First-principles data

- HfO2 (Pca21), N on O's site next to interstitial H, in its lowest form at each charge: DD-r²SCAN (remark: not checked against measurements) (+2/0) defect level above the top of the valence band 1.82 eV, pressure derivative of the (+2/0) level position above the valence-band maximum -12 meV/GPa, d[EC − ε(+2/0)]/dP 24 meV/GPa
- aluminum nitride (AlN), Ca(Al), total spin moment of 1 μB in the 0 charge state and 0 μB in the -1 charge state: HSE acceptor ionization energy (0/−1) 1.02 eV, (0/−1) defect level below the bottom of the conduction band 4.58 eV
- cassiterite (stannic oxide), N(O), most stable geometry for each charge state: HSE (remark: not checked against measurements) acceptor ionization energy (0/−1) 2.49 eV, pressure derivative of the (0/-1) level position above the valence-band maximum 4 meV/GPa, d[EC − ε(0/-1)]/dP 52 meV/GPa
- 3C-SiC (F-43m), Be on Si's site, in its lowest form at each charge: HSE (remark: not checked against measurements) (−1/−2) defect level above the top of the valence band 1.23 eV, pressure derivative of the (-1/-2) level position above the valence-band maximum -3 meV/GPa, d[EC − ε(-1/-2)]/dP 0 meV/GPa [measured: SiC (6H, P63mc): defect level above the valence band = 0.6 eV (for Be, acceptor, second level, thermal ionisation)]
- a vacancy of Se beside a vacancy of Se in the same plane in free-standing monolayer 1T-SnSe2: dielectric-dependent range-separated hybrid r²SCAN (remark: a shallow level, mostly set by the cell's size; depends on the cell's size; such values missed their lab check) (+2/+1) defect level above the top of the valence band 1.13 eV, (+2/+1) defect level below the bottom of the conduction band 1.23 eV, vacuum-aligned ε(+2/+1) -5.92 eV
- cubic STO (Pm-3m, no. 221), B(Ti): HSE (remark: the host's gap is unsure; not checked against measurements) (+3/−1) defect level above the top of the valence band 1.01 eV, (+3/−1) defect level below the bottom of the conduction band 2.32 eV
- Se-substitutional P in freestanding ML 2H-MoSe2: HSE (remark: the carrier is lower when delocalised; such values missed their lab check) (+1/0) defect level above the top of the valence band -0.34 eV, donor ionization energy (+1/0) 2.31 eV, vacuum-aligned ε(+1/0) -6.06 eV
- rhombohedral yttrium oxyfluoride (R-3m, no. 166), Ru(i): HSE (remark: a lower state may be missing; less sure for a partly filled d or f shell; the carriers may be the host's own; a charge may not be stable; the host's gap may be too narrow; this method missed its lab check) (+4/+3) defect level above the top of the valence band 0.60 eV, (+4/+3) defect level below the bottom of the conduction band 6.03 eV
- zinc(II) selenide (ZnSe), As(i): HSE (remark: a lower state may be missing; a charge may not be stable; the host's gap may be too narrow; this method missed its lab check) (+1/0) defect level above the top of the valence band 1.53 eV, donor ionization energy (+1/0) 0.89 eV, acceptor ionization energy (0/−1) 1.65 eV, (0/−1) defect level below the bottom of the conduction band 0.77 eV
- cubic boron arsenide, Cr(i): G0W0 from r²SCAN + r²SCAN relaxation energies (remark: a lower state may be missing; less sure for a partly filled d or f shell; not converged with the cell's size; not checked against measurements) (+1/0) defect level above the top of the valence band 0.73 eV
- Zr-doped 2H-WS2 monolayer (free-standing) with Zr replacing W and a neighbouring adsorbed H atom: HSE (remark: the same atoms are lower as another defect; such values missed their lab check) acceptor ionization energy (0/−1) 0.82 eV, (0/−1) defect level below the bottom of the conduction band 1.54 eV, vacuum-aligned ε(0/-1) -5.29 eV
- zinc-blende CdS (F-43m), Ga on Cd's site: HSE06 + a hydrogenic model with r²SCAN's band mass (remark: this method missed its lab check) (+1/0) defect level above the top of the valence band 2.08 eV, donor ionization energy (+1/0) 0.03 eV [measured: CdS (P63mc): defect level below the conduction band = 33 meV, or 0.033 eV (for Ga, donor, Cd site), defect level below the conduction band = 0.03 eV (for Ga, donor, Cd site)]
- YAl3N4 (Cm, no. 8), Mo(Y), alloy with an ordered atomic arrangement: HSE (remark: less sure for a partly filled d or f shell; the host's gap may be too narrow) (+3/+2) defect level above the top of the valence band 1.01 eV, (+3/+2) defect level below the bottom of the conduction band 2.73 eV, (+2/+1) defect level above the top of the valence band 1.92 eV, (+2/+1) defect level below the bottom of the conduction band 1.82 eV, (+1/0) defect level above the top of the valence band 2.89 eV, donor ionization energy (+1/0) 0.85 eV
- beta-silicon nitride, Sn(Si): G0W0 from r²SCAN + r²SCAN relaxation energies (remark: the host's gap may be too narrow; not converged with the cell's size; not checked against measurements) (0/−2) defect level above the top of the valence band 4.59 eV
- aluminum arsenide (AlAs), Co(Al): HSE (remark: may be too deep; less sure for a partly filled d or f shell; this method missed its lab check) acceptor ionization energy (0/−1) 0.37 eV, (0/−1) defect level below the bottom of the conduction band 1.72 eV
- ordered PbZr0.5Ti0.5O3 (R3m, no. 160), Cu(Pb), Wyckoff 3a site, 9-fold coordinated by O, mean neighbour distance 2.77 Å: G0W0 from r²SCAN + r²SCAN relaxation energies (remark: less sure for a partly filled d or f shell; the host's gap is unsure; not converged with the cell's size; not checked against measurements) (+1/0) defect level above the top of the valence band 1.06 eV
- Ni on Se's site in free-standing monolayer 2H-WSe2: dielectric-dependent range-separated hybrid r²SCAN (remark: such values missed their lab check) (+1/0) defect level above the top of the valence band 0.12 eV, donor ionization energy (+1/0) 2.45 eV, vacuum-aligned ε(+1/0) -5.64 eV, acceptor ionization energy (0/−1) 2.05 eV, (0/−1) defect level below the bottom of the conduction band 0.53 eV, vacuum-aligned ε(0/-1) -3.72 eV
- Te interstitial within a freestanding 2H-WTe2 monolayer: dielectric-dependent range-separated hybrid r²SCAN (remark: the same atoms are lower as another defect; such values missed their lab check) (+1/0) defect level above the top of the valence band 0.67 eV, donor ionization energy (+1/0) 1.23 eV, vacuum-aligned ε(+1/0) -4.53 eV, acceptor ionization energy (0/−1) 1.59 eV, (0/−1) defect level below the bottom of the conduction band 0.31 eV, vacuum-aligned ε(0/-1) -3.61 eV
- ordered Hf0.5Zr0.5O2 (Cmmm, no. 65), Ta(i): HSE (remark: a lower state may be missing; spin-orbit coupling matters here, and is left out; less sure for a partly filled d or f shell; the host's gap may be too narrow; this method missed its lab check) (+3/+1) defect level above the top of the valence band 4.10 eV, (+3/+1) defect level below the bottom of the conduction band 1.22 eV, (+1/0) defect level above the top of the valence band 4.37 eV, donor ionization energy (+1/0) 0.94 eV, acceptor ionization energy (0/−1) 4.68 eV, (0/−1) defect level below the bottom of the conduction band 0.64 eV
- isolated Ni adatom on an unsupported InSe monolayer: r²SCAN+rVV10 + SOC (remark: the same atoms are lower as another defect; such values missed their lab check) (+1/0) defect level above the top of the valence band 1.49 eV, donor ionization energy (+1/0) 0.56 eV, vacuum-aligned ε(+1/0) -4.75 eV, acceptor ionization energy (0/−1) 1.54 eV, (0/−1) defect level below the bottom of the conduction band 0.51 eV, vacuum-aligned ε(0/-1) -4.70 eV
- Co atom inserted into amorphous CaMgSi2O6, mean over the most stable site of each cell: PBEsol on r²SCAN geometries (remark: not checked against measurements; a learned potential made the glass; this method may prefer other sites) (+1/0) defect level above the top of the valence band 2.74 eV
- low quartz (silicon dioxide), F(O), total magnetic moment 1 μB for q = 0 and 0 μB for q = -1, metastable configuration at q = -1: r²SCAN (remark: one charge is never the lowest (negative U); this method missed its lab check) acceptor ionization energy (0/−1) 5.21 eV, (0/−1) defect level below the bottom of the conduction band 1.40 eV
- wurtzite BeO (P63mc), vacancy of O, in its lowest form at each charge: HSE (remark: not checked against measurements) (+1/0) defect level above the top of the valence band 4.04 eV, pressure derivative of the (+1/0) level position above the valence-band maximum -22 meV/GPa, d[EC − ε(+1/0)]/dP 72 meV/GPa
- polar orthorhombic zirconium dioxide, C(O), at the 4a Wyckoff position with 3 Zr + 1 O neighbours, average distance 2.23 Å: G0W0 from r²SCAN + r²SCAN relaxation energies (remark: the host's gap may be too narrow; not converged with the cell's size; not checked against measurements) (+4/+3) defect level above the top of the valence band 2.45 eV, (+1/−1) defect level above the top of the valence band 3.10 eV, (−1/−2) defect level above the top of the valence band 3.24 eV
- α-Ga2O3 (R-3c), Sn on Ga's site: HSE06 + a hydrogenic model with r²SCAN's band mass (remark: the host's gap may be too narrow; this method missed its lab check) (+1/0) defect level above the top of the valence band 4.62 eV, donor ionization energy (+1/0) 0.02 eV [measured: Ga2O3 (β, C2/m): defect level below the conduction band = 10 meV (for Sn, donor, activation energy)]
- gallium(III) nitride (GaN), V(Ga), total spin moment of 1 μB in the -2 charge state and 0 μB in the -3 charge state: HSE (−2/−3) defect level above the top of the valence band 2.21 eV, (−2/−3) defect level below the bottom of the conduction band 1.01 eV
- germanium (Ge), Rh(Ge): HSE (remark: an unsure finite-size correction; spin-orbit coupling matters here, and is left out; less sure for a partly filled d or f shell; this method missed its lab check) acceptor ionization energy (0/−1) 0.38 eV, (0/−1) defect level below the bottom of the conduction band 0.38 eV
- Pt atom adsorbed on the surface of a freestanding 1T-SnS2 monolayer: dielectric-dependent range-separated hybrid r²SCAN (remark: such values missed their lab check) (+1/0) defect level above the top of the valence band 1.63 eV, donor ionization energy (+1/0) 1.95 eV, vacuum-aligned ε(+1/0) -6.39 eV
- diamond cubic Si (Fd-3m), Pt on Si's site, in its lowest form at each charge: r²SCAN (remark: the spin is unsure) (+1/0) defect level above the top of the valence band 0.23 eV, pressure derivative of the (+1/0) level position above the valence-band maximum -3 meV/GPa, d[EC − ε(+1/0)]/dP -14 meV/GPa [measured: Si (Fd-3m): defect level above the valence band = 0.32 eV (for Pt, deep donor)]
- ordered Sc0.125Al0.875N (Cm, no. 8), Zn(i), alloy with an ordered atomic arrangement: DD-RSH-CAM (remark: a lower state may be missing; this method missed its lab check) (+2/0) defect level above the top of the valence band 4.45 eV, (+2/0) defect level below the bottom of the conduction band 1.56 eV
- indium gallium zinc oxide (ZnInGaO4) (R3m, no. 160), Na(In): r²SCAN with HSE06 band edges + a polaron self-interaction correction (remark: the host's gap may be too narrow; the carriers probably lie mostly on the host's atoms) (−1/−2) defect level above the top of the valence band 1.09 eV, (−1/−2) defect level below the bottom of the conduction band 1.94 eV
- Br on Se's site in free-standing monolayer 1T-ZrSe2: r²SCAN+rVV10 (remark: a shallow level, mostly set by the cell's size; depends on the cell's size; such values missed their lab check) (+1/0) defect level above the top of the valence band 0.67 eV, donor ionization energy (+1/0) 0.17 eV, vacuum-aligned ε(+1/0) -5.31 eV